Simulation summary

At the r2SCAN+rVV10 level, Ruddlesden–Popper Ti2Sr3O7 [I4/mmm] shows a G-modulus of 95 GPa and a Young's modulus E of 238 GPa.